| Formula | Space group | Theory | Bulk modulus [GPa] | experiment |
|---|---|---|---|---|
| Ge | R-3m, #166 | r²SCAN+rVV10 | 72 | Ge (4-coordinated, Fd-3m): bulk modulus = 75 GPa |
| K2ZnH4 | Pnma | r2SCAN meta-GGA | 19 | - |